Computed values

B2GP-PLYP-D3(BJ)//ωB97X-D3(BJ) gives the gas-phase dissociation SnH2Br → SnH2 + Br (remark: not checked against measurements) a dissociation energy at 0 K of 2.31 eV.
r2SCAN+rVV10 predicts that the reaction N-H* + RuO4 → N-RuO3(OH)* on AlN(0001) with 3/4 ML NH₂ and 1/4 ML NH₃ on the top-layer Al atoms (cell footprint 1.00 nm²) (remark: this method missed its lab check on barriers; the polar slab has an unscreened field) has an activation barrier from the adsorbed state of 2.11 eV and a ΔE‡ relative to the separated reactants of 1.62 eV.
a mean-field microkinetic model on r2SCAN+rVV10//rev-vdW-DF2 (worse than guessing on published processes) gives thermal ALD of TiSi2 on Si-terminated C54-TiSi2(111) from TiBr4, then Si3H8 (doses: 10 Pa for 2 s then 100 Pa for 10 s, with 5 s purges) (remark: this model missed its lab check; saturation is unsure, as dense layers rebuild the surface; etching; that may be false, as this functional puts deposition too far uphill) a net Si gain per ALD cycle at a substrate temperature of 400 °C of -0.87 atoms/nm² and a net Ti gain per ALD cycle at a substrate temperature of 400 °C of -0.43 atoms/nm².
ωB97X-D3(BJ) gives the gas-phase ligand exchange SiH(N(CH3)2)3 + Al(CH3)3 → Si(CH3)(N(CH3)2)3 + AlH(CH3)2 a d(Si–C) of the new bond in the first product of 1.87 Å, a Mayer's bond order for the new silicon-carbon bond in the first-listed product of 1.18, a partial atomic charge (Hirshfeld) on Si in product 1 of 0.45 e, a length of the newly formed Al–H bond in the second product of 1.59 Å, a Mayer bond order (MBO) of the newly formed Al–H bond in the second product of 0.94 and a Hirshfeld charge on Al in the second product of 0.55 e.
transition-state theory on rev-vdW-DF2//r2SCAN+rVV10 predicts that bis(ethylcyclopentadienyl)ruthenium adsorbed on a full inhibitor layer of aniline (bound by aniline → C6H6N* + ½ H2; 2.6 per nm²), less one molecule per cell, on clean Mo(110) surface (cell footprint 1.54 nm²) (remark: not checked against measurements; with estimated vibrations) has an Ea(molecular desorption, 250 °C) in the Arrhenius rate law of 0.98 eV, a log10[k_des,mol (s⁻¹)] at 150 °C of 6.7, a log10[k_des,mol (s⁻¹)] at 250 °C of 9.0 and a log10[k_des,mol (s⁻¹)] at 350 °C of 10.5.
PBEsol ΔSCF on r2SCAN+rVV10 geometries gives an O atom (in C4H11O3Si; bonded to C and Si) of the adsorbed product of the step O-Si(OEt)3* + H2O → O-Si(OH)(OEt)2* + EtOH (earlier: Si(OEt)4 binds at O-H and loses OEt as EtOH) on α-cristobalite SiO₂(101) surface with 4.9 single silanol groups per nm² (coverage 0.61 × 10¹⁴ cm⁻²) (remark: not checked against measurements; the product may have lower forms) a shift in oxygen 1s binding energy from that of oxygen bonded to carbon and silicon in tetraethoxysilane vapour of 0.33 eV.
HSE06 ΔSCF on r2SCAN+rVV10 geometries gives a surface Hf atom (bonded to 3 O and 4 F, and to O of the adsorbate; 2.1 Å below the adsorbate-free surface's top heavy atom) beside intact adsorbed HCOOH on fluorinated monoclinic HfO₂(1̄11) surface (18.3 F/nm²) (coverage 0.76 × 10¹⁴ cm⁻²) (remark: its lab check passed, but had no case like this; the surface is metastable, as it has a lower form; a bond of the surface opens; less sure for a transition metal in a compound) a Hf 4f7/2 binding energy shift relative to the substrate peak of 1.11 eV.
B2GP-PLYP-D3(BJ)//ωB97X-D3(BJ) predicts that the gas-phase dissociative ionization e⁻ + BF3(PMe3) → BF2(PMe3)⁺ + F + 2 e⁻ (remark: not checked against measurements) has a 0 K thermochemical limit for the reaction of 11.70 eV.
r2SCAN+rVV10 with HSE06 band edges gives Be on Mo's site in 2H-MoS2 (space group P63/mmc) (in the growth that favours it most, with chemical potentials relative to the elements of -2.47 eV for Be and -2.97 eV for Mo) (remark: the defect may not keep this charge in a larger cell; not checked against measurements) a formation energy E_f of the defect with charge +2 for a Fermi level at the top of the valence band of 4.98 eV.
rev-vdW-DF2 gives an interstitial P atom beneath the Al₃Ta(110) surface with Al termination (1.4 P atoms/nm², lowest-energy site 2.15–5 Å below the surface) (remark: metastable, as a structure with a displaced host atom lies over 1 eV lower) a wavenumber ν̃ of the lowest of three localised phosphorus vibrations in a static lattice of 307 1/cm, a second lowest of the three P normal-mode frequencies in a rigid host of 401 1/cm and a largest of the three phosphorus vibration frequencies in the rigid-lattice approximation of 551 1/cm.
RPBE on rescaled r2SCAN geometries predicts that niobium arsenide (space group I4₁md) (remark: not checked against measurements) has a bulk Sharvin conductance per unit area in the [111̄] direction at 300 K of 0.0319 ×10¹⁵ S/m².
r2SCAN gives the V_{Ga}-Y_{Ga} complex in gallium(III) nitride (at the global minimum of its migration energy profile) (remark: a rival form or path lies close; not checked against measurements) a lowest eigenvalue of the elastic dipole tensor in charge state -3, with the Fermi level at the VBM (positive for lattice expansion) of 0.5 eV, an elastic dipole tensor, middle principal component, q = -3, EF at VBM, positive if the defect expands the lattice of 19.6 eV and a most positive principal value of the elastic dipole tensor for charge state -3, Fermi level pinned at the VBM (positive for an expansive defect) of 23.3 eV.